## Zr3RhO [Cmcm, #63]
DFT (r2SCAN) results
ρ × λ (worst axis): 28.7 ×10⁻¹⁶ Ω m²

## Ni3Zn2Ge [P-3m1]
DFT (r2SCAN) results
shortest Ni–Ge distance: 2.45 angstrom
shortest Ni–Zn distance: 2.45 angstrom